Simulation summary

Calculations on Cu2P8Se3I2 (Pbcm) with r2SCAN+rVV10 yield an electron mass within layers of 0.98 m_e, an electron density of states mass of 0.89 m_e, an effective density of conduction states at 300 K of 2.1e+19 per cm³, a distance to the next conduction band of 0.02 eV, a hole mass of 6.5 m_e and a hole mass within layers of 5.0 m_e. With r2SCAN+rVV10, we obtain for C4H4CdN4O6 (P21/c) an electron mass within layers of 2.7 m_e, an electron density of states mass of 6.9 m_e, an effective density of conduction states at 300 K of 4.5e+20 per cm³, a distance to the next conduction band of 0.00 eV, a hole density of states mass of 27 m_e and an effective density of valence states at 300 K of 3.6e+21 per cm³. With r2SCAN+rVV10, we obtain for NpSnBr6 (neptunium tin bromide) (No. 12) an electron mass within layers of 6.3 m_e, an electron density of states mass of 7.9 m_e, an effective density of conduction states at 300 K of 5.5e+20 per cm³, a distance to the next conduction band of its spin of 0.04 eV, a hole mass of 1.0 m_e and a hole mass within layers of 0.72 m_e. Calculations on PtSe2Cl2 (C2/m) with r2SCAN+rVV10 yield an electron mass within layers of 0.93 m_e, an electron density of states mass of 4.3 m_e, an effective density of conduction states at 300 K of 2.2e+20 per cm³, a distance to the next conduction band of 0.43 eV, a hole mass of 0.74 m_e and a hole mass within layers of 0.52 m_e. With r2SCAN+rVV10, we obtain for HgPoI (No. 12) an electron mass within layers of 0.11 m_e, an electron density of states mass of 0.24 m_e, an effective density of conduction states at 300 K of 2.9e+18 per cm³, a distance to the next conduction band of 0.88 eV, a hole mass of 0.35 m_e and a hole mass within layers of 0.26 m_e. Calculations on SrSn2I6 (strontium tin iodide) (No. 12) with r2SCAN+rVV10 yield an electron mass within layers of 0.43 m_e, an electron density of states mass of 1.4 m_e, an effective density of conduction states at 300 K of 4.2e+19 per cm³, a distance to the next conduction band of 0.18 eV, a hole mass of 1.6 m_e and a hole mass within layers of 1.8 m_e. With r2SCAN+rVV10, we obtain for NaI·2H2O (No. 2) an electron mass within layers of 0.40 m_e, an electron density of states mass of 0.39 m_e, an effective density of conduction states at 300 K of 6.2e+18 per cm³, a distance to the next conduction band of 1.75 eV, a hole mass of 4.6 m_e and a hole mass within layers of 6.6 m_e. With r2SCAN+rVV10, we obtain for LaAgBr4 (lanthanum silver bromide) (No. 12) an electron mass within layers of 2.8 m_e, an electron density of states mass of 4.6 m_e, an effective density of conduction states at 300 K of 2.5e+20 per cm³, a distance to the next conduction band of 0.26 eV, a hole mass of 1.4 m_e and a hole mass within layers of 1.1 m_e. With r2SCAN+rVV10, we obtain for LiTlCl4 (lithium thallium chloride) (No. 12) an electron mass within layers of 0.49 m_e, an electron density of states mass of 0.55 m_e, an effective density of conduction states at 300 K of 1e+19 per cm³, a distance to the next conduction band of 4.06 eV, a hole mass of 3.6 m_e and a hole mass within layers of 6.0 m_e. With r2SCAN+rVV10, we obtain for La2Te5O13 (No. 2) an electron mass within layers of 2.3 m_e, an electron density of states mass of 2.9 m_e, an effective density of conduction states at 300 K of 1.3e+20 per cm³, a distance to the next conduction band of 0.14 eV, a hole mass of 3.5 m_e and a hole mass within layers of 3.4 m_e. Calculations on CoInTiS3 (P21/m) with r²SCAN yield an electron mass within layers of 1.3 m_e, an electron density of states mass of 3.2 m_e, an effective density of conduction states at 300 K of 1.5e+20 per cm³, a distance to the next conduction band of its spin of 0.03 eV, a hole mass of 2.6 m_e and a hole mass within layers of 2.5 m_e. With r2SCAN+rVV10, we obtain for InAlSe3 (Cmc21) an electron mass within layers of 0.23 m_e, an electron density of states mass of 0.22 m_e, an effective density of conduction states at 300 K of 2.6e+18 per cm³, a distance to the next conduction band of 0.99 eV, a hole mass of 1.1 m_e and a hole mass within layers of 1.6 m_e.